Simulation summary

- Mg(OH)Br [P63mc], (10-11) surface: r²SCAN+rVV10 specific surface energy 0.31 J/m^2
- Ag3Ge5P6 [I-43m]: r²SCAN+rVV10 E_form -0.05 eV atom⁻¹